## Al3Rh [No. 221]
WC results
remark: without LO-TO splitting
top zone-centre optical mode: 364 cm⁻¹

## thortveitite-type In2Ge2O7, uniaxial strain ε = +1% along [001]
PET-OMat-S (machine-learned potential) results
remark: without LO-TO splitting
top zone-centre optical mode: 949 cm⁻¹